Simulation summary

single hydrogen atom at an oxygen vacancy site in amorphous In-Ga-Zn oxide, cation ratio In:Ga:Zn = 1:1:4 (mean over 3 sites with 4 Zn around the site) was studied in DFT-HSE06 (remark: a learned potential made the glass; not checked against measurements; in r2SCAN it would probably ionise first at some sites), where its lowest saddle-point energy relative to the metal-bound H state for a single hop to a hydroxyl, q = +1 equals 1.52 eV and its lowest elementary-step migration energy of metal-bound H to another metal, charge +1 equals 1.82 eV.
O-site H (H_O) in a low-density amorphous InGaZnO4 model (5.24 g/cm³) (mean over sites) was studied in HISS (remark: a learned potential made the glass; not checked against measurements), where its lowest saddle-point energy relative to the metal-bound H state for a single hop to a hydroxyl, q = +1 equals 1.59 eV and its lowest elementary-step migration energy of metal-bound H to another metal, charge +1 equals 1.42 eV.
single hydrogen atom at an oxygen vacancy site in amorphous In-Ga-Zn oxide, cation ratio In:Ga:Zn = 1:2:1 (mean over 3 sites with 1 In + 2 Ga + 1 Zn around the site) was studied in DFT-HSE06 (remark: a learned potential made the glass; not checked against measurements; in r2SCAN it would probably ionise first at some sites), where its lowest saddle-point energy relative to the metal-bound H state for a single hop to a hydroxyl, q = +1 equals 1.34 eV.
interstitial H in amorphous In-Zn oxide (In:Zn = 1:1) (mean over 5 sites with 2 In around the site) was studied in DFT-HSE06 (remark: a learned potential made the glass; not checked against measurements; in r2SCAN it would probably ionise first at some sites; a larger cell would probably lower r2SCAN's barrier at some sites), where its lowest elementary-step migration energy of metal-bound H to another metal, charge -1 equals 0.73 eV.
Within DFT-HSE06, H_i in a-Ga-Zn-O (Ga:Zn = 2:1) (mean over 9 sites with 1 Ga + 1 Zn around the hydroxyl's O) (remark: a learned potential made the glass; not checked against measurements) is found to have a lowest single-hop barrier for proton transfer to another O, charge +1 of 0.92 eV.
Within DFT-HSE06, H_i in a-In-Ga-O (In:Ga = 3:1) (mean over sites) (remark: a learned potential made the glass; not checked against measurements; in r2SCAN it would probably ionise first at some sites) is found to have a lowest elementary-step migration energy of metal-bound H to another metal, charge -1 of 0.75 eV.
a-In-Ga-Zn-O (In:Ga:Zn = 3:2:1) containing an H_i defect (mean over 4 sites with 2 In around the hydroxyl's O) was studied in DFT-HSE06 (remark: a learned potential made the glass; not checked against measurements), where its lowest single-hop barrier for proton transfer to another O, charge +1 equals 0.49 eV.
a-In-Ga-Zn-O (In:Ga:Zn = 1:4:1) containing an H_i defect (mean over 4 sites with 1 Ga around the site) was studied in DFT-HSE06 (remark: a learned potential made the glass; not checked against measurements; in r2SCAN it would probably ionise first at some sites; a larger cell would probably lower r2SCAN's barrier at some sites), where its lowest saddle-point energy relative to the metal-bound H state for a single hop to a hydroxyl, q = -1 equals 1.56 eV.
O-site vacancy in 1:1 Ga:Zn amorphous oxide (cation atomic ratio) (mean over sites) was studied in DFT-HSE06 (remark: a learned potential made the glass; not checked against measurements), where its Ea,min (single vacancy hop, q = +2) equals 0.77 eV.
Within DFT-r2SCAN, an O vacancy occupied by two H in amorphous Ga-Zn oxide with Ga:Zn = 5:1 (mean over sites) (remark: a learned potential made the glass; not checked against measurements) is found to have a lowest elementary-step migration energy of metal-bound H to another metal, charge 0 of 0.90 eV, a minimum elementary-step reaction barrier from two metal-coordinated H to one metal-coordinated H plus a hydroxyl (defect charge 0) of 1.43 eV and a lowest one-step barrier height ΔE‡ for converting a pair of M–H species to H2 (q = 0) of 1.41 eV.
an O vacancy holding one H in amorphous In-Zn oxide (In:Zn = 1:2) (mean over sites) was studied in HSE06 (relaxed in HSE06) (remark: a learned potential made the glass; not checked against measurements; in r2SCAN it would probably ionise first at some sites), where its lowest saddle-point energy relative to the metal-bound H state for a single hop to a hydroxyl, q = +1 equals 1.30 eV and its lowest elementary-step migration energy of metal-bound H to another metal, charge +1 equals 1.63 eV.
an O vacancy holding one H in amorphous In-Ga-Zn oxide (In:Ga:Zn = 3:1:2) (mean over 3 sites with 3 In around the site) was studied in DFT-HSE06 (remark: a learned potential made the glass; not checked against measurements; in r2SCAN it would probably ionise first at some sites), where its lowest saddle-point energy relative to the metal-bound H state for a single hop to a hydroxyl, q = +1 equals 1.40 eV.